First-principles data

According to GGA-PBEsol, a Ga-for-Al substitution (Ga_Al) (12-fold site) in orthorhombic Y2PdCuAl4 in Amm2 (1 out of 16) has a substitutional energy of -0.1 eV.

At the OFR2 level, a Te-for-Br substitution (Te_Br) in tetragonal Cs2HfBrI5 in I4mm (1 out of 4) (remark: doubtful: it includes the strain energy of another functional's geometry) shows a substitutional energy of 2.8 eV.